We ran DFT-PBEsol on rhombohedral SrBi2HfS6 (R3, no. 146) and found that its energy of formation is -1.07 eV per atom. We ran DFT-r2SCAN on the (110) cubic HoAu2In surface (Fm-3m, no. 225) (4.9 Å film) (remark: doubtful: the cells may be in different spin or electronic states, so their differences needn't come from the stated change) and found that its surface energy is 0.88 J/m². When monoclinic As3Se4 (C2/m, no. 12) is calculated with rVV10, the density of states within about 0.4 eV of the Fermi level is 0.246 states/eV per atom. We ran DFT-HSE06 on Sb_Si in monoclinic EuPt2Si2 (C2/m, no. 12) (1 in 12) and found that its substitution energy is 0.35 eV. We ran DFT-PBEsol on the (11-20) hexagonal CaLaPd4Ge2 surface (P-6m2, no. 187) (8.7 Å film) and found that its work function is 3.89 eV. We ran r²SCAN+SOC on Pt_Ir in rhombohedral RuIrNi2Al4 (R-3m, no. 166) (1 in 4) and found that its substitution energy is -0.03 eV. When the (100) surface of Bi2SSe2 (Pnma) (11.5 Å film) is calculated with HSEsol, the electron affinity is 4.28 eV. When the (10-10) hexagonal SrPt2Ge surface (P63/mmc, no. 194) (11.3 Å film) is calculated with DFT-r2SCAN (remark: doubtful: the cell's symmetry or starting geometry may have kept it from a lower structure), the surface energy is 1.35 J/m². We ran DFT-r2SCAN on Zn_Mn in hexagonal Mn2IrN (P-6m2, no. 187) (1 in 18) (remark: doubtful: the cells may be in different spin or electronic states, so their differences needn't come from the stated change) and found that its lattice constant a is 2.756 Å, its lattice constant c is 6.812 Å, its mean distance from the doped site to its 3 nearest neighbours is 2.270 Å and its change in volume per atom is 11.54 %. We ran MACE-MPA-0 (machine-learned potential) on IrCo8 (I4/mmm) and found that its elastic constant C44 is 147.5 GPa, its Poisson's ratio (Hill average) is 0.271, its longitudinal speed of sound in a polycrystal is 5.776 km/s, its transverse speed of sound in a polycrystal is 3.237 km/s and its elastic Debye temperature is 476.1 K. When As_S (3-fold site) in monoclinic U2FeS5 (C2/c, no. 15) (1 in 20) is calculated with DFT-PBEsol, the lattice constant a is 14.27 Å, the lattice constant b is 5.653 Å, the lattice constant c is 6.900 Å, the mean distance from the doped site to its 3 nearest neighbours is 2.660 Å and the change in volume per atom is -0.064 %. When the (001) monoclinic TaPt3Ni surface (C2/c, no. 15) (6.7 Å film) is calculated with SevenNet-0 (machine-learned potential), the surface energy is 1.61 J/m². We ran DFT-r2SCAN on trigonal K2PdNiH6 (P-3m1, no. 164) and found that its density of states within about 0.2 eV of the Fermi level is 0.083 states/eV per atom. We ran DFT-PBEsol on TbPdIn (P-62m) and found that its density of states within about 0.2 eV of the Fermi level is 2.718 states/eV per atom, its spin polarisation near the Fermi level is -74.28 % and its largest spin moment on one atom is 5.865 μB. When triclinic Pt2I3Br2Cl (P1, no. 1) is calculated with mBEEF (remark: doubtful: it includes the strain energy of another functional's geometry), the energy of formation is -0.35 eV per atom. We ran DFT-HSE06 on monoclinic cesium bifluoride (C2/m, no. 12) and found that its theoretical band gap is 8.13 eV. We ran DFT-r2SCAN on Ca_Sr in B1 strontium oxide (1 in 16) and found that its lattice constant a is 5.149 Å, its mean distance from the doped site to its 6 nearest neighbours is 2.507 Å and its change in volume per atom is -1.199 %. When vanadium on the Ti site in tetragonal Sc4TiIr5 (P4/mmm, no. 123) (1 in 4) is calculated with DFT-PBEsol, the density of states within about 0.4 eV of the Fermi level is 0.493 states/eV per atom, the spin polarisation near the Fermi level is 8.89 %, the net spin moment of the cell is 1.373 μB and the largest spin moment on one atom is 0.903 μB. We ran DFT-r2SCAN on V_K⁰ in monoclinic KAsS3 (P21, no. 4) (30-atom cell) and found that its mean outward shift of the defect site's first shell of neighbours is 0.021 Å and its largest shift of a host atom is 0.210 Å. When the (110) tetragonal MoRh3Zn2 surface (P4/mmm, no. 123) (8.0 Å film) is calculated with DFT-r2SCAN, the mean distance to the nearest neighbour is 2.568 Å, the distance between the film's outermost nuclei is 6.342 Å and the shortest distance between two atoms is 2.532 Å. When orthorhombic CaMg5Cu2 (Immm, no. 71) is calculated with DFT-PBEsol, the bulk modulus is 43 GPa. We ran DFT-PBEsol on N_i⁰ in cubic VIr7 (Fm-3m, no. 225) (32-atom cell) and found that its density of states within about 0.4 eV of the Fermi level is 0.756 states/eV per atom. We ran DFT-r2SCAN on the (11-20) hexagonal TaW2MoN4 surface (P-6m2, no. 187) (7.1 Å film) and found that its density of states within about 0.2 eV of the Fermi level is 0.509 states/eV per atom. We ran DFT-r2SCAN on a (11-20) thin film of SrBiO3 (about 12 Å thick (on the ordered crystal's own axes), with S for the outermost O) and found that its ionization potential is 6.57 eV. We ran DFT-HSE06 on Ti3Cu4Al2 (P-3m1) and found that its theoretical band gap is 0.00 eV. When AsS2 (P21) is calculated with DD-r²SCANH, the theoretical widest gap near the Fermi level is 2.266 eV and the theoretical gap between filled and empty levels is 2.266 eV. When V_Ti⁰ (site 2 of 2) in tetragonal Ti5TaIr2 (P-4m2, no. 115) (32-atom cell) is calculated with DFT-HSE06, the density of states within about 0.4 eV of the Fermi level is 0.793 states/eV per atom. When the (001) surface of NaReF6 (Fm-3m) (8.4 Å film) is calculated with DFT-r2SCAN, the surface energy is 0.09 J/m². When Au_Zn in rhombohedral SrMg2Zn2Ge2 (R-3m, no. 166) (1 in 8) is calculated with vdW-DF-C09 (remark: doubtful), the density of states within about 0.4 eV of the Fermi level is 0.242 states/eV per atom. When the (010) orthorhombic Ti5Nb surface (Amm2, no. 38) (9.8 Å film) is calculated with DFT-r2SCAN, the density of states within about 0.2 eV of the Fermi level is 1.266 states/eV per atom. When LaCrF6 (Fm-3m) is calculated with PBEsol+U (remark: doubtful), the hole mass (harmonic mean over directions) is 6.055 m_e. We ran DFT-PBEsol on Se_O (3-fold site) in benitoite-type BaSi4O9 (1 in 18) and found that its substitution energy is 4.83 eV.